Simulation summary

Q: What does HSE06 with spin-orbit coupling give for Cu2SiTe3 (space group #44)?
A: The decrease in the HSE06 bandgap on including SOC is 0.00 eV.

Q: What does HSE06 with spin-orbit coupling give for half-Heusler LiInSn (space group #216)?
A: The decrease in the HSE06 bandgap on including SOC is 0.12 eV.